| Crystal | Functional | Nearest-neighbor Os distance at the saddle point of the minimum-barrier hop [angstrom] | Transition-state height above the clean surface's topmost atom, for the lowest-barrier hop [angstrom] | Bader charge at the transition state for the most favourable hop [e] | Unsigned Hirshfeld spin moment of the adatom in the transition state for the easiest hop [Bohr magnetons] |
|---|---|---|---|---|---|
| Mn/Os(0001) (single adatom) | r²SCAN+rVV10 | 2.51 | 2.07 | 0.69 | 4.45 |